DFT results

We ran r2SCAN+rVV10 on the reaction Hf(OCH3)3* + F* + Si(CH3)3(OCH3)(g) → Hf(OCH3)4* + SiF(CH3)3(g) at a top Hf atom (originally bonded to 5 F and 1 O) on amorphous HfO2 film surface carrying 6.7 fluorine atoms per nm² (1.19 nm² supercell) (remark: not checked against measurements; one patch of a glass that a learned potential made; the surface is metastable, as it has a lower form) and found that its reaction energy of ligand uptake is -0.22 eV.

We ran r2SCAN+rVV10 on a shorted capacitor of polar (Pca21) Hf0.5Zr0.5O2 (001) between O-ended RuO2(100) electrodes (4 cation planes thick, ordered alloy, rutile RuO2 strained to fit the film, abrupt single-domain model, polarization counted from cubic fluorite) (remark: not checked against measurements) and found that its minimum principal strain of the electrode matched to the film (tensile positive) is -4.0 % and its highest eigenvalue of the in-plane strain tensor of the electrode matched to the film (tension positive) is -1.3 %.

We ran r2SCAN+rVV10 on the reaction CH3* + H* → CH2* + H2(g) (elimination from an adsorbed fragment; the group's H leaves with the other site's H) at two bonded surface atoms (Ga-CH3 and N-H) on otherwise unpassivated GaN(10-10) surface (1.32 nm² supercell) (remark: not checked against measurements; other bonds change too) and found that its backward barrier from the adsorbed products is 1.88 eV.

We ran LAK on r2SCAN geometries on an H atom (of a hydroxyl; nearest O at 1.030 and 1.47 Å; its O has Zn at 1.98 Å (which has 4 O), Zn at 1.99 Å (5 O), In at 2.13 Å (5 O)) at interstitial H (charge +1; as a hydroxyl; nearest metals Zn at 2.4 Å, Zn at 2.5 Å, Zn at 2.6 Å, Ga at 2.6 Å and In at 2.6 Å) in InGaZnO4 (amorphous, quench rate = 270 K/ps) (remark: such values missed their lab check, which had only other elements; a learned potential made the glass) and found that its nuclear quadrupole coupling constant C_Q of ²H is 0.124 MHz and its electric field gradient asymmetry parameter is 0.10.

We ran PBE0-D3(BJ)//ωB97X-D3(BJ) on the gas-phase dissociative ionization e⁻ + InMe(iPr) → InMe⁺ + iPr + 2 e⁻ (remark: not checked against measurements) and found that its thermodynamic threshold energy at 0 K is 7.98 eV.

We ran a collision-limit estimate on PBE0-D3(BJ) on the gas-phase reaction BH3(NCMe) → BH3 + MeCN (NCMe: acetonitrile) (remark: not checked against measurements) and found that its upper limit of log10 k∞ (k∞ in s⁻¹) at 200 °C is 5.2, its upper limit of log10 k∞ (k∞ in s⁻¹) at 300 °C is 7.3 and its upper limit of log10 k∞ (k∞ in s⁻¹) at 400 °C is 8.7.

We ran r2SCAN with semicore states on an O atom (bonded to 2 In and 1 Ga at 1.91 to 2.16 Å) in In-Ga-Zn oxide (amorphous, 4:2:3 metal atomic ratio) (pristine, quenched model 4) (remark: such values missed their lab check; a learned potential made the glass) and found that its ¹⁷O C_Q is 3.86 MHz.

We ran ωB97X-D3(BJ) on the transition state of the gas-phase ligand exchange SiH2I2 + Al(CH3)3 → SiHI2CH3 + AlH(CH3)2 (singlet path) and found that its Si···H separation in the bond undergoing cleavage is 1.57 Å, its Si–H Mayer BO (bond being broken) is 0.55, its Al···C separation in the bond undergoing cleavage is 2.08 Å, its Al–C Mayer BO (bond being broken) is 0.61, its interatomic distance R(Si-C) of the incipient bond is 2.22 Å and its Mayer bond order between the bond-forming Si and C atoms is 0.59.

When an O atom (bonded to 3 In; 3.86 Å from the defect) at interstitial H (charge -1; as H on metal; nearest metals In at 1.9 Å, In at 1.9 Å, In at 2.7 Å, In at 2.7 Å and In at 3.4 Å) in amorphous In2O3 is calculated with r²SCAN (remark: such values missed their lab check; a learned potential made the glass; usually not the lowest form at this charge; includes a lasting rearrangement of the glass), the ¹⁷O C_Q is 4.59 MHz and the electric field gradient asymmetry parameter is 0.46.

We ran rev-vdW-DF2 on Ni(CH3)Cl(ads) → NiCl(ads) + CH3(ads) on mixed-terminated (Al/Ni) NiAl(110) and found that its Ni-C bond length in the transition state (breaking bond) is 2.69 Å, its ν_imag of the transition state (magnitude, slab frozen) is 78 1/cm, its net Bader charge of the adsorbate at the transition state is -1.30 e and its zero-point vibrational energy correction to the forward reaction barrier is -0.01 eV.

We ran r2SCAN+rVV10 on the reaction Si-H* + Ir(acac)3 → Si-Ir(acac)2* + Hacac (ligand exchange on a hydrogen-ended surface) on Si(100)-(2×1), with one H on each dimer atom (1.18 nm² cell) (remark: not checked against measurements; a structure isn't fully relaxed; crowded by its periodic images) and found that its transition state energy with respect to the isolated reactants is 1.23 eV.

We ran rev-vdW-DF2 on an ordered monolayer of the thiol C6HF5S (R-SH → RS* + ½ H2, R = pentafluorophenyl) on bare Cu(111) surface (molecular coverage 3.64 nm⁻², 2 per periodic cell) (remark: this kind of calculation missed its lab check; without the metal adatoms that real thiolates bind) and found that its adlayer thickness from the outermost atom of the uncoated surface to that of the adsorbates, disregarding hydrogen is 6.4 Å.

When Cl at the O position next to Si at the Al position in alpha-alumina (space group No. 167) (defect charge of 0) is calculated with r²SCAN, the Al Bader charge (one atom, 4.0 Å from the defect center) is 2.50 e.

We ran r2SCAN on r2SCAN+rVV10 geometries on one NH3 molecule in a-SiCN:H with 21 at.% H (modeled as Si46N32C26H28) (one cell's permeation bottleneck, inside a 8 Si/3 C/5 N ring, center 1.33 Å from the nearest original glass atom position, tightest contact 1.70 Å from H to H) (remark: not checked against measurements; the glass is a bond-switching model; bonds of the glass change; for the intact gas, which may also react with the glass; counted from a lower form of the glass; a lower path may be missing) and found that its percolation barrier for permeation through the glass, measured from the free gas is 2.89 eV and its migration energy E_m (deepest site to the peak of the lowest-barrier path across the glass) is 3.50 eV.

We ran ωB97M-V//r2SCAN+rVV10 on the reaction Ru(PhEt)(Et-chd·H)* + H2 → RuH(PhEt)* + Et-chd·H2 on methylated amorphous SiO2 (a model of SiOCH), with 2.8 Si-CH3 and 1.4 OH per nm², carrying the product of O-H* + Ru(PhEt)(Et-chd) → O-Ru(PhEt)(Et-chd·H)* (surface cell area 1.45 nm²) (remark: not checked against measurements; a higher saddle may lie on the way; a lower path may exist; an unconfirmed saddle; its electronic state is in doubt; one patch of a glass that a learned potential made; the slab may have a lower form) and found that its energy barrier with respect to the adsorbed state is 1.44 eV and its TS energy relative to separated reactants is 1.37 eV.

When Sc-substituted AlN (layered hexagonal, no buckling allowed, 41.7 cation% Sc in total, packed plane by plane into adjoining basal planes) (no applied stress or strain, modeled with an Al28Sc20N48 cell) is calculated with GGA-PBEsol, the a-axis lattice parameter is 3.506 Å and the lattice constant c is 4.226 Å.

When the reaction [O]* + Mo(NMe2)4 → NMe2* + [O]Mo(NMe2)3 (Mo(NMe2)4 = tetrakis(dimethylamido)molybdenum) at a full inhibitor layer of acetic acid (bound by AcOH → C2H3O* + O* + ½ H2; 3.9 per nm²) on clean Mo(110) surface (surface cell area 1.54 nm²) is calculated with r2SCAN+rVV10 (remark: not checked against measurements; from a constrained structure, not a true saddle; the true top may be higher), the TS energy relative to separated reactants is 0.56 eV.

When a perovskite cell of 8 BaTiO3 units with 4 of its titanium atoms replaced by tin (1 SQS cell, stress = 0) is calculated with LDA (remark: not checked against measurements), the energy measured from the phase-separated perovskites 0.5 BaTiO3 + 0.5 BaSnO3 is -3.1 meV per formula unit.

When polar Pca2₁ ZrO2 with cation-site fractions of 6.25% La and 6.25% Ta ((001) film, +2% biaxial strain, one Zr28La2Ta2O64 SQS) is calculated with HSE06 on r2SCAN+rVV10 geometries (remark: not checked against measurements), the theoretical electronic band gap (counting any defect levels) is 5.26 eV.

When the gas-phase dissociative electron attachment e⁻ + CH2Cl2 → CH2Cl + Cl⁻ is calculated with PBE0-D3(BJ)//ωB97X-D3(BJ) (remark: not checked against measurements), the thermodynamic threshold energy at 0 K is -0.22 eV.

We ran LAK on r2SCAN geometries on an O atom (bonded to 2 In and 1 Ga at 1.86 to 2.10 Å) in indium gallium oxide (amorphous, 2 In per 1 Ga) (pristine, quenched model 1) (remark: such values missed their lab check; a learned potential made the glass) and found that its ¹⁷O C_Q is 5.18 MHz.

We ran HISS + transition-state theory with a kT/h prefactor on a near-interface Si dangling bond with three O neighbours in SiO2/Si(001) (model 2) (2.6 Å into the amorphous SiO2 from interface 1, total charge +1, reaction: Si-H + H on an anion → bare Si + H2) (remark: one path at one site in one model; the reactants have a lower arrangement; the same calculation in HSE06 missed its lab check) and found that its lg(k_f/s⁻¹), ZPE-corrected, at 125 °C is -1.0 and its lg(k_f/s⁻¹), ZPE-corrected, at 400 °C is 4.9.

We ran harmonic transition-state theory on RPBE//rev-vdW-DF2 on dissociation of adsorbed N2H4 into 2 adsorbed NH2 on Rh(111) at a Cl precoverage of 4.0 nm⁻² (supercell area of 1.01 nm²) (remark: any barrier to entering the layer is left out) and found that its log10 γ (reaction probability per gas-phase collision with the surface, no blocking by the layer, 300 °C) is -3.0.

We ran harmonic transition-state theory on r2SCAN+rVV10//rev-vdW-DF2 on the reaction CH2C(C)CC(CH)CH2* → CH2C(C)CC(CH)CH* + H* on Ru(10-15) (remark: the same calculation in rev-vdW-DF2 missed its lab check on barriers) and found that its log10 of the forward rate constant in s⁻¹ at 200 °C is 3.0, its log10 of the forward rate constant in s⁻¹ at 300 °C is 4.7, its log10 of the forward rate constant in s⁻¹ at 400 °C is 6.0 and its log₁₀(k_−1/s⁻¹), reverse step, per site with θ = 1 for each reacting adsorbate, T = 300 °C is 7.4.

When zinc blende Zn0.67Mg0.33O doped with 8.33% Sr on the cation sites (unstressed, disorder represented by a single Zn28Mg16Sr4O48 quasirandom cell) is calculated with HSE06 on r2SCAN+rVV10 geometries (remark: not checked against measurements), the ΔE_VBM with respect to the wurtzite phase (aligned at anion sites) is 0.00 eV and the CBM offset from the wurtzite phase with alignment at the anions is -0.08 eV.

We ran LAK on r2SCAN geometries on a Ga atom (bonded to 4 O at 1.77 to 2.00 Å) in non-crystalline Ga2O3 (pristine, quenched model 1) (remark: such values missed their lab check; a learned potential made the glass; the sign means little, as η is near 1) and found that its gallium-71 quadrupolar coupling C_Q is 30.1 MHz.

We ran r2SCAN+rVV10//rev-vdW-DF2 on MoO(NH2)(OH)_ads → MoO(NH2)_ads + OH_ads on Mo2N(001) (β phase, Mo/N surface termination) (remark: this method puts whole depositions too far uphill) and found that its energy of reaction with all species adsorbed separately is 0.11 eV.

When inward migration of atomic hydrogen at the (100) surface of palladium (from the most stable adsorbed state of H to its most stable absorbed state at depth ≤ 2.15 Å, at 1.6 atoms/nm², tunneling ignored) is calculated with RPBE + harmonic transition-state theory on rescaled rev-vdW-DF2 geometries and vibrations, the log10 of the rate coefficient in 1/s at 200 °C is 9.5, the log10 of the rate coefficient in 1/s at 300 °C is 10.1 and the log10 of the rate coefficient in 1/s at 400 °C is 10.5.

When gaseous MoCl3 (name: molybdenum trichloride) is calculated with ωB97X-D3(BJ), the mode 1 harmonic frequency (6 modes sorted low to high) is 70 1/cm, the mode 2 harmonic frequency (6 modes sorted low to high) is 98 1/cm, the mode 3 harmonic frequency (6 modes sorted low to high) is 99 1/cm, the mode 4 harmonic frequency (6 modes sorted low to high) is 394 1/cm, the mode 5 harmonic frequency (6 modes sorted low to high) is 456 1/cm and the mode 6 harmonic frequency (6 modes sorted low to high) is 456 1/cm.

We ran PBE0-D3(BJ)/SMD//B3LYP-D4 with no outer waters and a literature proton hydration energy on [Sn(OH)2(H2O)4]²⁺(aq) ⇌ [Sn(OH)3(H2O)3]⁺(aq) + H⁺(aq) (remark: the same calculation in ωB97M-V/SMD missed its lab check; the method's mean absolute error on like measurements is 4.1 log units) and found that its pKa value at 25 °C is -4.6.

When the elementary step SiH2I2* → SiH2I* + I* on the Si-terminated (011) surface of MnP-type RhSi (axes b < a < c) is calculated with harmonic transition-state theory on rev-vdW-DF2 (remark: this method missed its lab check on barriers; it probably has a faster way to split), the log10 of the forward rate constant in s⁻¹ at 200 °C is 7.8, the log10 of the forward rate constant in s⁻¹ at 300 °C is 8.7, the log10 of the forward rate constant in s⁻¹ at 400 °C is 9.3, the log₁₀(k_−1/s⁻¹), reverse step, per site with θ = 1 for each reacting adsorbate, T = 300 °C is -5.3 and the log10 γ at 300 °C, γ = reaction probability per gas-surface collision is -1.7.

When interstitial Cl in amorphous In-Ga oxide (In:Ga = 1:2) (at a site where it rests at charge -1 as a chloride ion, with Cl bonded to Ga at 2.27 Å, Ga at 2.61 Å, Fermi level at the conduction band minimum, against ½Cl2) is calculated with HSE (remark: a learned potential made the glass; not checked against measurements; one site in one model), the defect formation energy, q = -1 is -0.50 eV.